Computed values

compound, space group, case, method, remark, result
amorphous indium gallium zinc oxide with an atomic ratio of In:Ga:Zn = 2:1:1, -, "In atom (bonded to 5 O and 1 H; to 6 O without the defect; 2.01 Å from the defect) at an O vacancy holding one H (charge +1; as H on metal; the missing O was bonded to 1 In and 2 Ga; nearest metals Ga at 1.8 Å, In at 2.0 Å, Ga at 2.7 Å, Zn at 3.2 Å and In at 3.3 Å)", r²SCAN, "not checked against measurements; a learned potential made the glass; without the cell's charged background, about 0.2 eV higher per unit of positive charge; with the core hole its sign may differ", "ΔE_B(In 1s, initial state) with respect to the pristine-film In average 0.58 eV; defect-induced initial-state shift in the In 1s binding energy of the same atom 0.53 eV"
reaction Ti(CH3CH(CH3)O)2* → Ti(CH3CH(CH3)O)(CH3C(CH3)O)* + H* on Al-terminated γ-TiAl(110), -, -, optB88-vdW//rev-vdW-DF2, "the same calculation in rev-vdW-DF2 missed its lab check; the barrier may be too low, as DFT didn't follow the whole path", forward activation barrier from the adsorbed reactant 0.94 eV
diamond cubic Si, Fd-3m, "Co on Si's site, charge -1, spin 1, about Cs symmetry, nucleus: Si with 4 Si at 2.35 to 2.36 Å, 5.93 Å from the atom with the most spin, mean of 4 alike", HSE, the isotropic part lacks core polarization, ²⁹Si isotropic hf coupling (A_xx + A_yy + A_zz)/3 -6.32 MHz; A_dip(²⁹Si) (A∥ = A_iso + 2A_dip) -0.70 MHz
a-InGaO (In:Ga = 1:1), -, "In atom (bonded to 5 O; 3.45 Å from the defect) at an O vacancy holding one H (charge -1; as H on metal; the missing O was bonded to 1 In and 2 Ga; nearest metals Ga at 1.9 Å, Ga at 2.0 Å, In at 2.2 Å, In at 3.1 Å and Ga at 3.2 Å)", r²SCAN, "not checked against measurements; a learned potential made the glass; it may ionize in a larger cell; metals trap two of the electrons, and in HSE06 such forms are almost never as stable as charge +1; without the cell's charged background, about 0.2 eV higher per unit of positive charge; with the core hole its sign may differ", "ΔE_B(In 1s, initial state) with respect to the pristine-film In average 0.73 eV; defect-induced initial-state shift in the In 1s binding energy of the same atom 0.10 eV"